At the DFT (LDA) level, P substituting for Se (site 5 of 5) in Ga5Al3Te3Se5 in P3m1 (1 in 15) (remark: doubtful: it includes the strain energy of another functional's geometry) shows an energy of substitution of 1.29 eV.
At the DFT-PBEsol level, HfZr3NbN5 in I4mm shows a formation energy from the elements of -1.77 eV atom⁻¹.
At the DFT-HSE06 level, the (001) surface of BaTeO4 in P21/c (20.3 Å film) shows an ionisation energy of 6.37 eV.
According to HISS, Sc3ZnAl2 in P4/mmm has a N(E) within ~0.2 eV of E_F of 0.376 states/eV per atom.
At the DFT-r2SCAN level, neutral Rb on the K site in RbK2I3 in P-3m1, trigonal (24 atoms per supercell) shows a mean radial displacement of the defect's first coordination shell (positive outward) of 0.069 Å and a largest atomic shift in the host crystal of 0.070 Å.
At the DFT (LDA) level, the (112̄0) surface of Ga2 Gd1 in P6/mmm (8.4 Å film) shows a magnetic moment per atom of 2.39 μB per atom.
At the MVS level, the (110) surface of Ag1 Pd1 Sr2 in P4/mmm (5.3 Å film) (remark: doubtful) shows a N(E) within ~0.2 eV of E_F of 0.484 states/eV per atom.
At the DFT-r2SCAN level, Cd substituting for Sn (7-fold site) in Co3Sn7 in Im-3m (1 in 28) shows a N(E) within ~0.4 eV of E_F of 0.400 states/eV per atom.
At the DFT-PBEsol level, As on the Te site (As_Te) (next to 3 Hf) in a sheet of Hf2 Se2 Te4 Ti1 (1 in 12) shows an energy of substitution of 0.91 eV.
At the DFT-PBEsol level, a neutral Se-on-Sn antisite (next to 3 S and 3 Se) in Pb3SnS3Se in Cm (48-atom cell) shows a calculated gap between the highest occupied and lowest unoccupied levels of 0.000 eV.
At the r2SCAN+SOC level, the (100) surface of Ge1 Ta1 Y1 in P4/nmm (8.0 Å film) shows a WF of 3.79 eV.
At the PET-OMat-S (machine-learned potential) level, Ga on the Si site (Ga_Si) in Ir1 Ni1 Si1 in F4̄3m (1 in 8) shows an energy of substitution of 1.64 eV.
At the rev-vdW-DF2 level, Ge6 S3 Se2 Te1 in P1 shows a volume of 23.7 Å³ per atom.
At the HSEsol level, Sn on the Al site (Sn_Al) (site 3 of 6) in Al6 Cu3 Ru1 in P3m1 (1 in 24) shows a N(E) within ~0.4 eV of E_F of 0.168 states/eV per atom.
According to optB88-vdW, As on the Se site (As_Se) (site 2 of 5) in Se10 Sn4 Ta1 in P3̄m1 (1 in 30) has a N(E) within ~0.4 eV of E_F of 0.279 states/eV per atom.
According to HSE06+D3, a sheet of Hf3ZrS8 in R-3m (1 layer) has a cleavage energy E_cl of 0.22 J m⁻².
At the SevenNet-0 (machine-learned potential) level, Cu2 S1 Sn1 Te2 in Cc shows a formation energy from the elements of -0.21 eV atom⁻¹.
At the r2SCAN+D3(BJ) level, S2 Se2 Ta1 W1 in P3m1 shows a unit cell dimension a of 3.310 Å and a lattice constant c of 12.64 Å.
According to DFT-PBEsol, the (100) surface of Ca2 Cu1 Fe1 O3 S1 in P4/nmm (3.7 Å film) has a N(E) within ~0.2 eV of E_F of 0.270 states/eV per atom, a spin polarization ratio near the Fermi energy of -81.19 % and a largest atomic spin magnetic moment of 3.489 Bohr magnetons.
According to OFR2, Co on the Si site (Co_Si) in Al1 Ba1 Si2 Zn1 in I4̄m2 (10% Co) has a N(E) within ~0.4 eV of E_F of 0.329 states/eV per atom.
According to DFT-PBEsol, a neutral missing N atom (v_N) (site 3 of 4) in N4 Ta1 W3 in Pmm2 (32-atom cell) has a N(E) within ~0.4 eV of E_F of 0.417 states/eV per atom.
At the EAM (force field) level, the (0001) surface of Mo2 Ta5 in R3̄m (13.0 Å film) shows a specific surface energy of 2.77 J m⁻².
At the DFT-PBEsol level, Nb5 Ni1 in Cmmm shows a B_0 of 189 GPa.
According to SevenNet-l3i5 (machine-learned potential), Fe9 S4 Se4 in I4/mmm (remark: doubtful: the cell and its end members may not have kept one structure) has a mixing energy relative to Fe₉Se₈ and Fe₉S₈ in the Fm3̄m structure of -0.735 meV atom⁻¹.
At the DFT-r2SCAN level, the (101̄0) surface of Au2 La3 Mg3 Pd1 in P6̄2m (20.1 Å film) shows a mean nearest-neighbor separation of 2.938 Å, a geometric slab thickness excluding atomic radii of 18.83 Å and a shortest interatomic distance of 2.725 Å.
At the DFT-PBEsol level, the (100) surface of Ag3 Ga1 Pd4 in I4/mmm (8.3 Å film) shows a specific surface energy of 1.40 J m⁻².
At the HISS level, the (110) surface of Co4 Ti5 W1 in P4/mmm (4.3 Å film) shows a WF of 4.25 eV.
At the rigid-ion Morse (force field) level, the (100) surface of Ca1 O6 Sr1 Ti2 in I4̄2m (8.1 Å film) shows a specific surface energy of 1.56 J m⁻².
According to DFT-r2SCAN, a neutral missing Sn atom (v_Sn) (site 2 of 3) in Cd1 Pb3 Sn3 Te7 in P1 (28-atom cell) has a mean radial displacement of the defect's first coordination shell (positive outward) of 0.014 Å and a largest atomic shift in the host crystal of 0.228 Å.
According to r2SCAN+rVV10, neutral B at an interstitial site (Bᵢ) in In8 Mg2 Ni1 in P4/mmm (33-atom cell, from the pure elements) (remark: doubtful: it includes the strain energy of another functional's geometry) has a ΔE_f of 1.80 eV.
According to DFT-PBEsol, a film with its surfaces parallel to the (111) planes of Ir3 Rh1 (about 9 Å thick, with Co for the outermost Rh) has a N(E) within ~0.2 eV of E_F of 1.147 states/eV per atom, a spin polarization ratio near the Fermi energy of 4.89 % and a largest atomic spin magnetic moment of 1.373 Bohr magnetons.
At the r2SCAN+D3(BJ) level, In on the Sn site (In_Sn) (next to 4 S and 2 Se) in Nb2 S6 Se4 Sn3 in P1 (1 in 6) shows a calculated gap between the highest occupied and lowest unoccupied levels of 0.000 eV.